Q: What does LAK on r²SCAN geometries give for a Ga atom (with a share of the trapped electrons; neighbours O at 1.92, 1.92, 2.11 and 2.27 Å; nearest metal Ga at 2.43 Å; 1.69 Å from the defect) at an O vacancy holding one H (charge -1; as H on metal; the missing O was bonded to 3 Ga and 1 Zn; nearest metals Ga at 1.6 Å, Ga at 1.7 Å, Ga at 2.3 Å, Zn at 2.6 Å and Ga at 3.4 Å) in non-crystalline Ga-Zn oxide of metal composition Ga:Zn = 5:1 (remark: such values missed their lab check; a learned potential made the glass; metals trap two of the electrons)?
A: The quadrupole interaction constant C_Q of the ⁷¹Ga nucleus is -29.1 MHz and the η$_{Q}$ is 0.80.

Task: estimate the r²SCAN+rVV10 result for a shorted capacitor of wurtzite AlN (0001) between Pt(111) electrodes (8 cation planes thick, fcc Pt strained to fit the film, single domain, with 1/3 F added for each outermost cation at its top interface, polarized away from the top interface, planes counted from the interface that the polarization points away from) (remark: not checked against measurements; an interface reacted).
Answer: average Bader charge of the cations in cation plane 7 2.40 e and average Bader charge of the cations in cation plane 8 2.36 e

Q: What does r²SCAN+rVV10//rev-vdW-DF2 give for the CH$_{2}$CH* → C$_{2}$H$_{2}$* + H* step on the (001) face of Al/Cu-terminated η2-CuAl, indexed with b < c < a (remark: the same calculation in rev-vdW-DF2 missed its lab check)?
A: The barrier height from the adsorbed reactant to the transition state is 1.08 eV.

Task: estimate the r²SCAN+rVV10 result for the reaction Hf(CO)* + 4 F* → Hf vacancy + HfF4(CO)(g) at a top Hf atom (originally bonded to 6 F; already out on the surface, 6.3 Å from its lattice site) on HfO$_{2}$($\bar{1}$11) (monoclinic, fluorinated surface, 18.3 F/nm²) (in a rebuilt form of the surface, 1.31 nm² cell) (remark: not checked against measurements; a state may be metastable; the surface has many rebuilt forms, and lower ones may exist; the surface is metastable, as it has a lower form).
Answer: desorption energy of the volatile etch product 2.87 eV